Simulation summary

H2* → 2 H* on MeCp-precovered Ir(211) (2.2 MeCp nm⁻²), supercell area of 1.82 nm²
functional: RPBE//rev-vdW-DF2
remark: it may split as it lands; the barrier may be too high, as the path starts above the reactants' lowest state; the saddle is mainly another motion than the bond's breaking
activation barrier from the adsorbed reactant: 0.86 eV

CH2CH(a) → C2H2(a) + H(a) on the Rh(100) facet
functional: rev-vdW-DF2
remark: this method missed its lab check
activation barrier from the adsorbed reactant: 0.10 eV

CH3CH2I(a) → C2H5(a) + I(a) on the Ru(0001) surface with a preadsorbed oxygen density of 9.8 atoms/nm², supercell area of 1.02 nm²
functional: optB88-vdW//rev-vdW-DF2
remark: the same calculation in rev-vdW-DF2 missed its lab check on clean surfaces' barriers; a structure isn't fully relaxed
activation barrier from the adsorbed reactant: 0.73 eV
energy of the transition state less that on the clean surface, both relative to the gas: 0.71 eV